{"compound": "Ba2Cd2As2O", "space_group": "P6_3/mmc", "method": "r²SCAN+rVV10", "hole mass (in the ab plane) [m_e]": 0.29, "hole mass (along c) [m_e]": 1.7}
{"compound": "CHF2KO4S2", "space_group": "P2_1/c", "method": "r²SCAN+rVV10", "hole mass (at 13° from c) [m_e]": 17, "hole mass (along b) [m_e]": 19}
{"compound": "C6H6ClN3", "space_group": "P2_1/c", "method": "r²SCAN+rVV10", "hole mass (at 10° from a) [m_e]": 1.7, "hole mass (at 10° from the normal to the ab plane) [m_e]": 3.1, "hole mass (along b) [m_e]": 22}
{"compound": "RbYPo2", "space_group": "R-3m", "method": "r²SCAN+rVV10", "hole mass (in the ab plane) [m_e]": 0.33, "hole mass (along c) [m_e]": 2.1}
{"compound": "SrAlRuO6", "space_group": "P312", "method": "r2SCAN meta-GGA", "hole mass (in the ab plane) [m_e]": 1.7, "hole mass (along c) [m_e]": 17}
{"compound": "Sr2ZnH6", "space_group": "P-3m1", "method": "r2SCAN meta-GGA", "hole mass (in the ab plane) [m_e]": 0.44, "hole mass (along c) [m_e]": 0.45}
{"compound": "Sr3HgBr8", "space_group": "R-3m", "method": "r²SCAN+rVV10", "hole mass (in the ab plane) [m_e]": 3.9, "hole mass (along c) [m_e]": 1.3}
{"compound": "Li2UZrO6", "space_group": "R3", "method": "r2SCAN meta-GGA", "hole mass (in the ab plane) [m_e]": 2.6, "hole mass (along c) [m_e]": 2.6}
{"compound": "Fr2Na3Br5", "space_group": "C2/m", "method": "r²SCAN+rVV10", "hole mass (along c) [m_e]": 1.4, "hole mass (along b) [m_e]": 11, "hole mass (normal to the bc plane) [m_e]": 28}
{"compound": "Rb2MnBrCl5", "space_group": "I4mm", "method": "r²SCAN+U+rVV10", "hole mass (in the ab plane) [m_e]": 2.1, "hole mass (along c) [m_e]": 0.98}
{"compound": "PbHfCl6", "space_group": "P-31c", "method": "r²SCAN+rVV10", "hole mass (in the ab plane) [m_e]": 3.5, "hole mass (along c) [m_e]": 3.6}
{"compound": "SrZnF5", "space_group": "C2/c", "method": "r2SCAN meta-GGA", "hole mass (along c) [m_e]": 1.6}